First-principles data

HSE06 predicts that a neutral Sn interstitial in ScZrSnC (space group P-6m2) (32-atom cell) has a density of states within about 0.4 eV of the Fermi level of 0.292 states/eV per atom. HSE06 gives tetragonal TiTa2Ru4Al (space group No. 123) (remark: doubtful: it includes the strain energy of another functional's geometry) a formation energy of -0.83 eV/atom. r²SCAN gives Li2B2SeS3 (space group C2) a mean electron effective mass of 0.42 m_e. r²SCAN predicts that orthorhombic Mn2SiGe3 (space group No. 38) (remark: not the ground state; doubtful: the cell isn't fully relaxed) has a volume of 13.1 Å³/atom. HSE06 predicts that a (10-10) surface slab of YPt2Sn (roughly 12 Å in thickness, outermost Pt sites occupied by Ni) has a computed band gap of 0.00 eV. LDA gives phosphorus incorporated on the tellurium sublattice (P(Te)) (site 1 of 2) in monoclinic CsRbAg2ZrTe4 (space group No. 3) (1-in-16 replacement) (remark: doubtful: the moment doesn't fit the electron count, so bands are partly filled on this k-mesh) a net spin moment of the cell of 0.754 μB and a largest spin moment on one atom of 0.387 μB. GGA-PBEsol gives chlorine incorporated on the selenium sublattice (Cl(Se)) in tetragonal NpOSe (space group No. 129) (1-in-8 replacement) a substitution energy of -0.95 eV. HSE06 predicts that neutral gallium on the arsenic site (Ga(As)) (site 2 of 3) in orthorhombic Ga8PAs7 (space group No. 42) (relative to the pure elements, supercell of 32 atoms) (remark: doubtful: it includes the strain energy of another functional's geometry) has a formation energy of 2.78 eV.